Computed values

At the r2SCAN meta-GGA level, Hf2ZrPd4Ge2Si2 [Immm] (on the lattice of Hf2ZrNi4Ge2Si2) shows a bulk modulus of 302 GPa.

According to PET-OMat-S (machine-learned potential), Ta3TiC2Pb2 [P3m1] (fixed Ta3TiC2Ge2 cell) has a bulk modulus of 292 GPa.